1. amorphous In-Ga-Zn oxide (In:Ga:Zn = 2:3:1), H atom (neighbours Zn at 1.67 Å (which has 4 O), Ga at 2.04 Å (4 O), In at 2.17 Å (5 O), In at 2.32 Å (6 O); nearest O at 2.40 and 2.42 Å) at interstitial H (charge -1; as H on metal; nearest metals Zn at 1.7 Å, Ga at 2.0 Å, In at 2.2 Å, In at 2.3 Å and Zn at 2.9 Å): LAK on r2SCAN geometries (remark: such values missed their lab check, which had only other elements; a learned potential made the glass; usually not the lowest form at this charge) quadrupole coupling C_Q of ²H 0.039 MHz, field-gradient asymmetry η 0.18
2. aqueous cleavage of the Ge-Ge bond of Ge(OGeH3)2(GeH3)-GeH3 (a cluster model of germanium under its native oxide) by HF2⁻, 3 further explicit waters, etchant at 1 mol/L, direct path with no adduct: ωB97M-V/SMD//B3LYP-D4 (remark: this method missed its lab check) electronic energy of the reactant complex relative to the separated reactants -44.7 kJ/mol, electronic energy of the first intermediate relative to the separated reactants (with the bond broken and a new group on the center) 36.8 kJ/mol, electronic energy of the second transition state relative to the separated reactants (Ge-F forms and H transfer) 55.9 kJ/mol, electronic energy of the second intermediate relative to the separated reactants (with the bond broken and a new group on the center) 44.0 kJ/mol, electronic energy of the third transition state relative to the separated reactants (H transfer) 41.9 kJ/mol, electronic energy of the product complex relative to the separated reactants -76.2 kJ/mol
3. first intermediate in the aqueous cleavage of the Si-N bond of Si(OSi(OH)3)(OH)2-NHSiH3 (a cluster model of nitride with silica on it) by HO2⁻ (keeping its O-O bond), 3 further explicit waters, etchant at 1 mol/L, associative path; at this point: adduct: B3LYP-D4/C-PCM Si-N distance (bond to the leaving group) 1.734 Å
4. rutile GeO2 (P42/mnm) with Mo on 6.25% of the Ge sites (2.2×10²¹ cm⁻³), periodic array of neutral dopants, at the undoped r2SCAN lattice, no spin-orbit coupling: LAK on r2SCAN geometries (remark: not checked against measurements) theoretical mean energy of the second-lowest majority-spin Mo d level in the gap (above the valence band edge) 1.97 eV, theoretical bottom of the second-lowest majority-spin Mo d level in the gap (above the valence band edge) 1.90 eV, theoretical top of the second-lowest majority-spin Mo d level in the gap (above the valence band edge) 2.04 eV, filling of the second-lowest majority-spin Mo d level in the gap 100 %, share on Mo of the second-lowest majority-spin Mo d level in the gap 70 %
5. zincblende gallium phosphide (space group F-43m), Sc–vacancy pair moving on the Ga sublattice, path: the lowest for long-range travel, charge -3: HSE06 (remark: a rival form or path lies close; not checked against measurements) lowest principal value of the saddle's elastic dipole less the ground state's orientation average (positive if it expands the crystal) -6.6 eV, middle principal value of the saddle's elastic dipole less the ground state's orientation average (positive if it expands the crystal) 0.3 eV, highest principal value of the saddle's elastic dipole less the ground state's orientation average (positive if it expands the crystal) 3.9 eV
6. tungsten trioxide (space group P2_1/c), interstitial Ru (Ru_i): DD-RSH-CAM (remark: a lower state may be missing; a less sure level; less sure for a partly filled d or f shell; an unsure finite-size correction; this method missed its lab check) transition level above valence band (+6/+5) 1.23 eV, transition level below conduction band (+6/+5) 2.63 eV
7. gaseous GeHCl, name: chlorogermylene: G0W0@ωB97X-D3(BJ)//ωB97X-D3(BJ) (remark: not checked against measurements) binding energy of occupied level 5 (counted from the highest, with levels of like energy grouped) 24.9 eV
8. Th diffusion along the coincidence interface of Ir(111) with bcc Ta(110), matched at 6:5 surface cells, rotated by 19.5°, Ta strained by 0.8% and -1.3%: r2SCAN (remark: this method missed its lab check; an idealized interface; may depend on the cell's width) activation energy including any defect formation (along [-101]) 2.38 eV, activation energy including any defect formation (along [1-21]) 2.38 eV, activation energy in the easiest direction minus the bulk's -0.62 eV, activation energy in the easiest direction minus the bulk's, plus the segregation energy -1.39 eV